Calculated properties

Ag₅F₈ (C2/m, No. 12) | r2SCAN | mean Bader charge on silver atoms 1.07 e | mean Bader charge on fluorine atoms -0.67 e
Pd₁₂GeBi₃ (P4/mmm, No. 123) | r2SCAN | mean Bader charge on palladium atoms -0.20 e | mean Bader charge on germanium atoms 0.47 e | mean Bader charge on bismuth atoms 0.65 e
Cu₂MgRh₄S₈ (R3̄m, No. 166) | r2SCAN | mean Bader charge on copper atoms 0.46 e | mean Bader charge on magnesium atoms 1.69 e | mean Bader charge on rhodium atoms 0.63 e | mean Bader charge on sulfur atoms -0.64 e
Ra₂Ti₆O₁₁N₂ (Cm, No. 8) | r2SCAN | mean Bader charge on radium atoms 1.67 e | mean Bader charge on titanium atoms 2.26 e | mean Bader charge on oxygen atoms -1.26 e | mean Bader charge on nitrogen atoms -1.53 e
SbSiSe₃ (R3̄, No. 148) | r2SCAN+rVV10 | mean Bader charge on antimony atoms 1.00 e | mean Bader charge on silicon atoms 1.63 e | mean Bader charge on selenium atoms -0.88 e
(H₃O)Ga(H₅O₂)F₅·2H₂O (Pc, No. 7) | r2SCAN+rVV10 | mean Bader charge on gallium atoms 2.22 e | mean Bader charge on oxygen atoms -1.26 e | mean Bader charge on hydrogen atoms 0.66 e | mean Bader charge on fluorine atoms -0.78 e
CoFeP2O7 (P1) | r2SCAN+U | mean Bader charge on cobalt atoms 1.50 e | mean Bader charge on iron atoms 1.55 e | mean Bader charge on phosphorus atoms 3.90 e | mean Bader charge on oxygen atoms -1.55 e
NaPbBi (Cmc2₁, No. 36) | r2SCAN+rVV10 | mean Bader charge on sodium atoms 0.81 e | mean Bader charge on lead atoms -0.11 e | mean Bader charge on bismuth atoms -0.70 e
AgPdO(PO₄) (P1̄, No. 2) | r2SCAN | mean Bader charge on silver atoms 0.87 e | mean Bader charge on palladium atoms 1.54 e | mean Bader charge on phosphorus atoms 3.84 e | mean Bader charge on oxygen atoms -1.25 e
K2Ce(PO4)2 (I41/amd) | r2SCAN | mean Bader charge on potassium atoms 0.90 e | mean Bader charge on cerium atoms 2.54 e | mean Bader charge on phosphorus atoms 3.87 e | mean Bader charge on oxygen atoms -1.51 e
Y₅Cu₂Sb (I4/mcm, No. 140) | r2SCAN | mean Bader charge on yttrium atoms 1.33 e | mean Bader charge on copper atoms -2.08 e | mean Bader charge on antimony atoms -2.24 e
Ca₇Cd₃N₂ (Cmmm, No. 65) | r2SCAN | mean Bader charge on calcium atoms 1.33 e | mean Bader charge on cadmium atoms -1.70 e | mean Bader charge on nitrogen atoms -2.09 e
BiCm₃O₃ (C2/m, No. 12) | r2SCAN | mean Bader charge on bismuth atoms -1.46 e | average Bader charge of Cm 1.87 e | mean Bader charge on oxygen atoms -1.38 e
Cs2EuF6 (P-3m1) | r2SCAN | mean Bader charge on cesium atoms 0.94 e | mean Bader charge on europium atoms 2.42 e | mean Bader charge on fluorine atoms -0.72 e
C15H15N3O2 (P-1) | r2SCAN+rVV10 | mean Bader charge on carbon atoms 0.23 e | mean Bader charge on hydrogen atoms 0.10 e | mean Bader charge on oxygen atoms -1.23 e | mean Bader charge on nitrogen atoms -0.83 e
C₁₄H₂₆Cl₈Cu₂N₄O₂ (P1̄, No. 2) | r2SCAN+rVV10 | mean Bader charge on nitrogen atoms -1.23 e | mean Bader charge on hydrogen atoms 0.29 e | mean Bader charge on copper atoms 1.07 e | mean Bader charge on carbon atoms 0.22 e | mean Bader charge on oxygen atoms -1.21 e | mean Bader charge on chlorine atoms -0.68 e
YHf3F15 (P-1) | r2SCAN | mean Bader charge on yttrium atoms 2.46 e | mean Bader charge on hafnium atoms 2.96 e | mean Bader charge on fluorine atoms -0.76 e
HfTiAg4 (P4/mmm) | r2SCAN | mean Bader charge on hafnium atoms 1.51 e | mean Bader charge on titanium atoms 1.34 e | mean Bader charge on silver atoms -0.71 e
HfTa3C4 (Pm-3m) | r2SCAN | mean Bader charge on hafnium atoms 2.03 e | mean Bader charge on tantalum atoms 2.01 e | mean Bader charge on carbon atoms -2.02 e
BaMgRhAl₂ (P4/mmm, No. 123) | r2SCAN | mean Bader charge on barium atoms 0.95 e | mean Bader charge on magnesium atoms 1.34 e | mean Bader charge on rhodium atoms -4.35 e | mean Bader charge on aluminum atoms 1.03 e
ordered Ba₀.₂₅Sr₀.₇₅Cu₂B₂O₆ (P222, No. 16) | r2SCAN+U | mean Bader charge on barium atoms 1.66 e | mean Bader charge on strontium atoms 1.69 e | mean Bader charge on copper atoms 1.18 e | mean Bader charge on boron atoms 2.41 e | mean Bader charge on oxygen atoms -1.48 e
NbSiTe (P4/nmm) | r2SCAN+rVV10 | mean Bader charge on niobium atoms 1.09 e | mean Bader charge on silicon atoms -0.43 e | mean Bader charge on tellurium atoms -0.66 e
Li5I4Br (P3m1) | r2SCAN+rVV10 | mean Bader charge on lithium atoms 0.89 e | mean Bader charge on iodine atoms -0.89 e | mean Bader charge on bromine atoms -0.91 e
IrPtCu₂ (R3̄m, No. 166) | r2SCAN | mean Bader charge on iridium atoms -0.30 e | mean Bader charge on platinum atoms -0.34 e | mean Bader charge on copper atoms 0.32 e